DFT results

Within r²SCAN+rVV10//rev-vdW-DF2, the reaction TiCpCl3(g) + 3 SiH4(g) → TiSi2(s) + CpH(g) + SiCl2(g) + 5 H2(g) + HCl(g) (remark: this method missed its lab check, putting depositions too far uphill) is found to have a reaction energy without zero-point or thermal corrections of 3.24 eV, a ΔG_rxn (200 °C, each gas at 1 bar) of 0.79 eV, a ΔG_rxn (300 °C, each gas at 1 bar) of 0.32 eV and a ΔG_rxn (400 °C, each gas at 1 bar) of -0.16 eV.
Within r²SCAN+rVV10//rev-vdW-DF2, the reaction MoCl5(g) + 11/3 SiH3CH3(g) → MoSi2(s) + 5/3 SiCl3CH3(g) + 9/2 H2(g) + 2 CH4(g) (remark: this method missed its lab check, putting depositions too far uphill) is found to have a reaction energy without zero-point or thermal corrections of -6.17 eV, a ΔG_rxn (200 °C, each gas at 1 bar) of -7.63 eV, a ΔG_rxn (300 °C, each gas at 1 bar) of -7.92 eV and a ΔG_rxn (400 °C, each gas at 1 bar) of -8.22 eV.
Within r²SCAN+rVV10//rev-vdW-DF2, the reaction Co(tmeda)Cl2(g) + 3 AlH(CH3)2(g) → CoAl(s) + 2 AlH(CH3)Cl(g) + 4 C2H4(g) + 2 HCN(g) + 11/2 H2(g) (tmeda: tetramethylethylenediamine) (remark: this method missed its lab check, putting depositions too far uphill) is found to have a reaction energy without zero-point or thermal corrections of 5.79 eV, a ΔG_rxn (200 °C, each gas at 1 bar) of -1.52 eV, a ΔG_rxn (300 °C, each gas at 1 bar) of -2.77 eV and a ΔG_rxn (400 °C, each gas at 1 bar) of -4.02 eV.
the reaction 1/2 [Cu(Me-amd)]2(g) + 2 [AlH(CH3)2]2(g) → CuAl(s) + Al(Me-amd)(CH3)2(g) + 2 Al(CH3)3(g) + 2 H2(g) (Me-amd: N,N'-dimethylacetamidinate) was studied in optB88-vdW//rev-vdW-DF2 (remark: this method missed its lab check, putting depositions too far uphill), where its reaction energy without zero-point or thermal corrections equals -0.93 eV, its ΔG_rxn (200 °C, each gas at 1 bar) equals -2.81 eV, its ΔG_rxn (300 °C, each gas at 1 bar) equals -3.17 eV and its ΔG_rxn (400 °C, each gas at 1 bar) equals -3.53 eV.
the reaction Ru(acac)3(g) + 69/4 O2(g) → Ru(s) + 15 CO2(g) + 21/2 H2O(g) (acac: acetylacetonate) was studied in r²SCAN+rVV10//rev-vdW-DF2 (remark: this method missed its lab check, putting depositions too far uphill), where its reaction energy without zero-point or thermal corrections equals -69.75 eV, its ΔG_rxn (200 °C, each gas at 1 bar) equals -74.09 eV, its ΔG_rxn (300 °C, each gas at 1 bar) equals -75.04 eV and its ΔG_rxn (400 °C, each gas at 1 bar) equals -75.99 eV.
Within optB88-vdW//rev-vdW-DF2, the reaction Cu(hfac)(vtms)(g) + 2 Al(CH3CH(CH2)CH3)3(g) → CuAl2(s) + vtms(g) + 19/8 CH3C(CH2)CH3(g) + 13/2 CH2CCH2(g) + 2 H2O(g) + 6 HF(g) (hfac: hexafluoroacetylacetonate, vtms: vinyltrimethylsilane, SiC5H12) (remark: this method missed its lab check, putting depositions too far uphill) is found to have a reaction energy without zero-point or thermal corrections of 12.82 eV, a ΔG_rxn (200 °C, each gas at 1 bar) of 0.26 eV, a ΔG_rxn (300 °C, each gas at 1 bar) of -2.10 eV and a ΔG_rxn (400 °C, each gas at 1 bar) of -4.45 eV.
the reaction ZrCp2Cl2(g) + 2 SiH3CH3(g) → ZrSi2(s) + 2 CpH(g) + 2 CH4(g) + 2 HCl(g) was studied in rev-vdW-DF2 (remark: this method missed its lab check, putting depositions too far uphill), where its reaction energy without zero-point or thermal corrections equals 2.53 eV, its ΔG_rxn (200 °C, each gas at 1 bar) equals 0.80 eV, its ΔG_rxn (300 °C, each gas at 1 bar) equals 0.43 eV and its ΔG_rxn (400 °C, each gas at 1 bar) equals 0.06 eV.
the reaction Ti(CH3)2Cp2(g) + 1/3 Si3H8(g) → TiSi(s) + 16/7 CpH(g) + 4/3 H2(g) + 4/7 CH4(g) was studied in RPBE//rev-vdW-DF2 (remark: this method missed its lab check, putting depositions too far uphill), where its reaction energy without zero-point or thermal corrections equals -0.02 eV, its ΔG_rxn (200 °C, each gas at 1 bar) equals -1.92 eV, its ΔG_rxn (300 °C, each gas at 1 bar) equals -2.28 eV and its ΔG_rxn (400 °C, each gas at 1 bar) equals -2.63 eV.
Within optB88-vdW//rev-vdW-DF2, the reaction WCl5(g) + 5/2 chd(g) → W(s) + 5/2 C6H6(g) + 5 HCl(g) (chd: 1,3-cyclohexadiene) (remark: this method missed its lab check, putting depositions too far uphill) is found to have a reaction energy without zero-point or thermal corrections of 0.51 eV, a ΔG_rxn (200 °C, each gas at 1 bar) of -2.33 eV, a ΔG_rxn (300 °C, each gas at 1 bar) of -2.82 eV and a ΔG_rxn (400 °C, each gas at 1 bar) of -3.32 eV.
Within optB88-vdW//rev-vdW-DF2, the reaction 1/3 AlH3(N(CH3)3)(g) + 1/3 [CuI]3(g) → Cu(s) + 1/3 AlI3(g) + 1/3 N(CH3)3(g) + 1/2 H2(g) (remark: this method missed its lab check, putting depositions too far uphill) is found to have a reaction energy without zero-point or thermal corrections of -0.74 eV, a ΔG_rxn (200 °C, each gas at 1 bar) of -0.99 eV, a ΔG_rxn (300 °C, each gas at 1 bar) of -1.04 eV and a ΔG_rxn (400 °C, each gas at 1 bar) of -1.09 eV.
Within optB88-vdW//rev-vdW-DF2, the reaction Ir(C2H4)2Cp(g) + 16/5 N2H4(g) → Ir(s) + 32/5 HCN(g) + 9/2 H2(g) + 13/5 CH4(g) (remark: this method missed its lab check, putting depositions too far uphill) is found to have a reaction energy without zero-point or thermal corrections of 3.04 eV, a ΔG_rxn (200 °C, each gas at 1 bar) of -4.92 eV, a ΔG_rxn (300 °C, each gas at 1 bar) of -6.25 eV and a ΔG_rxn (400 °C, each gas at 1 bar) of -7.59 eV.
the overall reaction MoCl5(g) + (5/2) CH3OH(g) = Mo(s) + (5/2) HCHO(g) + 5 HCl(g) was studied in RPBE//rev-vdW-DF2 (remark: this method missed its lab check, putting depositions too far uphill), where its reaction energy without zero-point or thermal corrections equals 3.19 eV, its ΔG_rxn (200 °C, each gas at 1 bar) equals 0.04 eV, its ΔG_rxn (300 °C, each gas at 1 bar) equals -0.48 eV and its ΔG_rxn (400 °C, each gas at 1 bar) equals -0.99 eV.
the reaction Ti(N(CH3)2)3Cp(g) + 4 Al(CH3)3(g) + 9/2 H2(g) → Al3Ti(s) + AlCp(g) + 3 HCN(g) + 15 CH4(g) was studied in r²SCAN+rVV10//rev-vdW-DF2 (remark: this method missed its lab check, putting depositions too far uphill), where its reaction energy without zero-point or thermal corrections equals -2.64 eV, its ΔG_rxn (200 °C, each gas at 1 bar) equals -7.60 eV, its ΔG_rxn (300 °C, each gas at 1 bar) equals -8.68 eV and its ΔG_rxn (400 °C, each gas at 1 bar) equals -9.70 eV.
Within optB88-vdW//rev-vdW-DF2, the reaction Hf(N(CH3)2)4(g) + 1/3 Si3H8(g) → HfSi(s) + 4 CH3NCH2(g) + 10/3 H2(g) (remark: this method missed its lab check, putting depositions too far uphill) is found to have a reaction energy without zero-point or thermal corrections of 5.11 eV, a ΔG_rxn (200 °C, each gas at 1 bar) of 0.64 eV, a ΔG_rxn (300 °C, each gas at 1 bar) of -0.14 eV and a ΔG_rxn (400 °C, each gas at 1 bar) of -0.93 eV.
the reaction Sc(Me-amd)3(g) + SiH4(g) → ScSi(s) + 3 C2H4(g) + 6 HCN(g) + 13/2 H2(g) (Me-amd: N,N'-dimethylacetamidinate) was studied in RPBE//rev-vdW-DF2 (remark: this method missed its lab check, putting depositions too far uphill), where its reaction energy without zero-point or thermal corrections equals 11.93 eV, its ΔG_rxn (200 °C, each gas at 1 bar) equals 1.14 eV, its ΔG_rxn (300 °C, each gas at 1 bar) equals -0.75 eV and its ΔG_rxn (400 °C, each gas at 1 bar) equals -2.65 eV.
Within rev-vdW-DF2, the reaction Co(iPr-dad)2(g) + 2 SiCl4(g) + 2 H2(g) → CoSi2(s) + 6 C2H4(g) + 4 HCN(g) + 8 HCl(g) (iPr-dad: 1,4-diisopropyl-1,4-diazabutadiene) (remark: this method missed its lab check, putting depositions too far uphill) is found to have a reaction energy without zero-point or thermal corrections of 15.46 eV, a ΔG_rxn (200 °C, each gas at 1 bar) of 4.30 eV, a ΔG_rxn (300 °C, each gas at 1 bar) of 2.23 eV and a ΔG_rxn (400 °C, each gas at 1 bar) of 0.18 eV.